Calculated properties

formula	system	theory	calculated widest gap near the Fermi level [eV]	calculated gap between filled and empty levels [eV]	net spin moment of the cell [μB]	largest spin moment on one atom [μB]	experiment
alpha-PbO2-type germanium oxide	germanium-site silver (Ag$_{Ge}$), with 25% silver	PBE0	1.671	1.579	0.998	0.346	undoped GeO2 (rutile, P42/mnm): band gap 4.68 eV